- metal-to-metal interface of bcc W(110) with an interfacial B dose of 3.5 × 10¹⁴ at/cm², bottom-up layer sequence, 0° between close-packed rows: RPBE (remark: the same calculation in r2SCAN missed its lab check; an idealized interface) work of separation for the easiest cleavage plane 5.59 J m⁻²
- SiHF₃ on the Ni/Si-terminated NiSi(010) surface (b < a < c setting): optB88-vdW//rev-vdW-DF2 (remark: the same calculation in rev-vdW-DF2 missed its lab check on binding energies; some starts fell apart, so it may be short-lived) free energy of adsorption with harmonic vibrational contributions at 200 °C and 10 Pa 0.78 eV, free energy of adsorption with harmonic vibrational contributions at 300 °C and 10 Pa 1.02 eV, free energy of adsorption with harmonic vibrational contributions at 400 °C and 10 Pa 1.25 eV
- initially bare Ir(111), after adsorbing 23.6 F per nm², 0.76 nm² cell: rev-vdW-DF2//r2SCAN+rVV10 (remark: a rebuilt layer, which a real surface needn't reach; r2SCAN+rVV10 missed its lab check on level shifts) electronic work function 8.09 eV, work function shift with respect to the unmodified surface 2.32 eV
- gaseous InHCl2⁻, doublet, anion of: dichlorohydridoindium: ωB97X-D3(BJ) harmonic frequency 1 of 6 (lowest to highest) 89 cm⁻¹, harmonic frequency 2 of 6 (lowest to highest) 275 cm⁻¹, harmonic frequency 3 of 6 (lowest to highest) 281 cm⁻¹, harmonic frequency 4 of 6 (lowest to highest) 444 cm⁻¹, harmonic frequency 5 of 6 (lowest to highest) 453 cm⁻¹, harmonic frequency 6 of 6 (lowest to highest) 1579 cm⁻¹
- clean (0001) surface of ruthenium, band of the symmetric C-H stretch of CH3 bonded to three Ru (one mode per cell) at the reacting site before the step Me* + H* → CH4 (earlier: CH4 dissociates at a bond to H), in-plane cell area of 1.0 nm²: rev-vdW-DF2 average interatomic distance in the bonds that stretch 1.130 Å
- CdSe (P6₃mc), 1/3[1̄1̄23](112̄2) slip, interlayer distance across the slip plane: 1.39 Å: LDA on r2SCAN geometries (remark: not checked against measurements) unstable SFE with out-of-plane relaxation only 964 mJ/m²
- wurtzite AlN with Sc on 33.3% of the cation sites, (0001) film at -1% biaxial strain, one quasi-random Al32Sc16N48 cell, uniform polarization reversal through the layered hexagonal structure: DFT-LDA (remark: the same calculation in r2SCAN+rVV10 missed its lab check; real films switch at far lower fields) intrinsic coercive field from max. dE/dP along the path, forward switching 23.8 MV/cm, intrinsic coercive field from the maximum slope of the switching path, backward 23.7 MV/cm
- interstitial N at the coincidence interface of Al3Sc(111) with N-terminated TiN(111), most stable interstitial site, one solute atom per 0.87 nm², matched at 1:4 surface cells, rotated by 0°, TiN strained by -3.4% and -3.4%: r2SCAN meta-GGA (remark: not checked against measurements; an idealized interface, with no sites tried inside the TiN) E_seg relative to a bulk Al₃Sc interstitial site (negative = bound) -0.22 eV
- gas-phase DEA reaction e⁻ + LaH → La⁻ + H: B2GP-PLYP-D3(BJ)//ωB97X-D3(BJ) (remark: not checked against measurements; an atom's spin-orbit lowering may be too small) thermochemical threshold at 0 K 2.30 eV
- NO adsorbed on Mo(110) precovered with 10.7 O per nm², 1.12 nm² cell: rev-vdW-DF2 (remark: the layer rearranges into a higher form than its reference, and a lower one may exist; the layer has a lower arrangement that the search missed) sum of net atomic Bader charges over the adsorbate -1.35 e, adsorbate-induced work function change 0.33 eV, top harmonic vibrational frequency of the adsorbed species 894 cm⁻¹
- amorphous InGaZnO₄ cooled from the melt at 270 K/ps, O vacancy (charge +1; the missing O was bonded to 2 Ga and 1 Zn; nearest metals Ga at 1.8 Å, Ga at 2.0 Å, Zn at 2.5 Å, Zn at 3.1 Å and In at 3.3 Å): HSE06 hybrid DFT (remark: not checked against measurements; a learned potential made the glass) energy measured from the midpoint of the two neighbouring charge states' energies (never thermodynamically stable if positive) 1.48 eV
- Al₀.₆₇Sc₀.₃₃N in the sodium chloride structure with Be occupying 4.17% of the cation positions and O occupying 4.17% of the anion positions, fully relaxed, single Al₃₀Sc₁₆Be₂N₄₆O₂ SQS: r2SCAN+rVV10 (remark: not checked against measurements) cell length a 4.212 Å
- t-ZrO₂, Mo replacing Zr: r2SCAN with HSE06 band edges q_max (stable charge states) 2 e, lowest charge state that is stable -2 e
- N at the Σ3 (111)[1-10] symmetric tilt grain boundary (coherent twin) in fcc Cu, interstitial, 3.01 solute atoms per nm²: r2SCAN + Landauer transport (remark: this method missed its lab check on pure metals' clean boundaries; may not be converged) segregation-induced change in GB specific resistance 0.506 fΩ m², AR 0.531 fΩ m², mean electron reflection probability 37.2 %, areal Landauer conductance 0.7006 ×10¹⁵ S/m²
- diamond cubic Si (Fd3̄m), In–vacancy pair, total magnetic moment 0 μB for q = +1 and 1 μB for q = 0: HSE06 hybrid DFT (remark: it has rearranged away from the named sites; such energies were too low in their lab check) E_em for electron capture at q = +1 (vertical, if radiative) 0.74 eV, vertical photoionisation energy for electron release from charge state 0 0.81 eV, vertical emission energy for recombination of a valence band hole with the defect in charge state 0 0.32 eV, vertical hole photoionization energy of the defect in charge state +1 0.40 eV
- bixbyite In₂O₃, O self-interstitial, charge state +1, C1 symmetry: RPBE at r2SCAN's lattice O-O bond distance at the defect site 1.389 Å
- gas-phase reaction InMe3(OH2) → InMe3 + H2O: PBE0-D3(BJ) (remark: this method missed its lab check) bond dissociation enthalpy (BDE) at 298 K 34.6 kJ mol⁻¹, entropy change of the reaction at 298 K and 1 bar 119 J/(mol K)
- initially clean amorphous HfO₂ with 5.0 O atoms per nm² each replaced by 2 Br, surface area of 1.20 nm² per cell: r2SCAN+rVV10 (remark: a rebuilt layer, which a real surface needn't reach; one patch of a glass that a learned potential made) mean Bader charge per added bromine atom bonded to 2 Hf -0.64 e, mean Br-Hf bond length for added Br bonded to 2 Hf 2.763 Å
- w-AlN, Mn at an interstitial site: G0W0 from r2SCAN + r2SCAN relaxation energies (remark: a lower state may be missing; less sure for a partly filled d or f shell; the host's gap may be too narrow; not converged with the cell's size; not checked against measurements) (+2/+1) CTL above the VBM 2.94 eV
- zinc blende BP, Na at an interstitial site, charge state +1: r2SCAN meta-GGA separation between the sodium atom and each of its 4 nearest boron atoms 2.10 Å, Na–B stretching force constant for the 4 nearest B neighbors 8.0 eV/Å², separation between the sodium atom and each of its 6 nearest phosphorus atoms 2.38 Å, Na–P stretching force constant for the 6 nearest P neighbors 6.7 eV/Å²
- gaseous GeF(NH2)3⁻, doublet, anion of: triaminofluorogermane: ωB97X-D3(BJ) (remark: the ion is at best metastable) minimum Hirshfeld fragment spin population ρ_s among the NH₂ ligands 0.04, maximum Hirshfeld spin population on a single amido ligand 0.21
- amorphous phase of In-Ga-Zn-O with 2:1:2 cation stoichiometry, O atom (bonded to 2 In and 2 Zn; 3.59 Å from the defect) at an O vacancy holding two H (charge +2; as one H on metal and a hydroxyl; the missing O was bonded to 3 In and 1 Ga; nearest metals Ga at 1.8 Å, In at 2.3 Å, In at 2.5 Å, In at 2.5 Å and Ga at 3.6 Å): LAK on r2SCAN geometries (remark: such values missed their lab check; a learned potential made the glass; the sign means little, as η is near 1) C_Q (e²qQ/h) of ¹⁷O 1.94 MHz
- NiAl (Pm3̄m), sheared along [1̄1̄1] on (112), cell otherwise free to relax: r2SCAN meta-GGA change in volume when sheared to 21% strain 0.8 %, change in volume when sheared to 24.5% strain 1.0 %, change in volume when sheared to 28% strain 1.2 %, change in volume when sheared to 31.5% strain 1.3 %, change in volume when sheared to 35% strain 1.5 %, change in volume when sheared to 38.5% strain 1.7 %
- gaseous BiI⁻, doublet, anion of: bismuth monoiodide: ωB97X-D3(BJ) (remark: a ground state's spin is unsure) r(Bi-I) 2.841 Å